Crystal	Symmetry	Functional	Remark	Highest optical phonon frequency at Γ [cm⁻¹]
ordered Ta<sub>0.5</sub>Nb<sub>0.5</sub>Co<sub>2</sub>	R-3m, No. 166	PET-OMat-S (machine-learned potential)	without LO-TO splitting	357
Mg2HgZnO4	P4/mmm	MACE-MPA-0 (machine-learned potential)	without LO-TO splitting	524
CuAlSn2O6	R3	MACE-MPA-0 (machine-learned potential)	without LO-TO splitting	612
β-brass (CuZn)	Pm-3m, No. 221	DFT (PBEsol)	without LO-TO splitting	210